{"formula": "intermetallic Sc4RhZnGa2", "sg": "#166", "case": "neutral Ga vacancy defect, 32-atom cell", "xc": "r²SCAN", "mean outward relaxation of the nearest neighbours around the defect [Å]": -0.092, "largest displacement of a host atom [Å]": 0.178}
{"formula": "indium gold arsenide (InAuAs2)", "sg": "#12", "xc": "HISS", "density of states within about 0.2 eV of the Fermi energy [states/eV per atom]": 0.185, "⟨vF⟩ [10⁵ m/s]": 10.59}